Calculated properties

Q: What does HSE12s give for AlCa₂Sr (P4/mmm) (remark: without LO-TO splitting)?
A: The highest zone-center phonon frequency is 200 cm⁻¹.

Task: estimate the PBEsol result for CuLaS₃Sn (Ama2) (remark: without LO-TO splitting).
Answer: highest zone-center phonon frequency 289 cm⁻¹

Q: What does LDA give for AlBiSe (P21/m) (-2.4% uniaxial strain along [010]) (remark: without LO-TO splitting)?
A: The highest zone-center phonon frequency is 394 cm⁻¹.

Task: estimate the PBEsol result for IrTa (P4/mmm) ([100] axis strained uniaxially by +0.5%) (remark: without LO-TO splitting).
Answer: highest zone-center phonon frequency 178 cm⁻¹

Task: estimate the HSE06 result for CaGa2Si2 (P-3m1) (remark: without LO-TO splitting).
Answer: highest zone-center phonon frequency 330 cm⁻¹

Q: What does PET-MAD-S 1.6 (machine-learned potential) give for Si3Ge3N8 (R-3m) (remark: without LO-TO splitting)?
A: The highest zone-center phonon frequency is 913 cm⁻¹.

Q: What does rVV10 give for Br₇Ca₂ISr₂ (Cm) (remark: without LO-TO splitting)?
A: The highest zone-center phonon frequency is 211 cm⁻¹.

Q: What does HSE06 give for AuNi₂Zn (Cmmm) (remark: without LO-TO splitting)?
A: The highest zone-center phonon frequency is 257 cm⁻¹.

Task: estimate the HSE06 result for ZnIn2Se4 (P-42m) (-1% biaxial strain in the (001) plane) (remark: without LO-TO splitting).
Answer: highest zone-center phonon frequency 219 cm⁻¹

Task: estimate the PBEsol result for MnP-type platinum monogermanide (Pnma) (+3% biaxial strain in (001), no Poisson relaxation) (remark: without LO-TO splitting).
Answer: highest zone-center phonon frequency 232 cm⁻¹

Task: estimate the r2SCAN result for Ga₂Ge₃InLa₃Y₃ (C2) (-1.5% (001) biaxial strain) (remark: without LO-TO splitting).
Answer: highest zone-center phonon frequency 195 cm⁻¹

Task: estimate the HISS result for MgNScZr₂ (P4/mmm) (+2.4% (001) biaxial strain) (remark: without LO-TO splitting).
Answer: highest zone-center phonon frequency 547 cm⁻¹